DFT results

Formula  Case  Functional  Remark  Result
Cl-exchanged Si(100)-(2×1):H (one H per dimer atom) with 6.8 H per nm² converted to Cl  1.18 nm² cell  r2SCAN+rVV10  from a provisional projection  ICOHP_avg,before of retained Si–Si back bonds for surface Si that ends up bonded to 1 added Cl -5.35 eV; bond-averaged ICOHP for intact back bonds from surface Si with 1 added Cl to neighboring Si, after modification -5.29 eV
amorphous SiO2 with free OH (rearranged, 2.8 HCl adsorbed per nm²)  1.45 nm² cell  r2SCAN+rVV10  a rebuilt layer, which a real surface needn't reach; from a provisional projection; one patch of a glass that a learned potential made  ⟨ICOHP⟩ of intact O–Si back bonds, before modification, surface O sites taking up 1 added H -8.54 eV; mean ICOHP of remaining oxygen–silicon back bonds after the modification at surface O attached to 1 added H -9.12 eV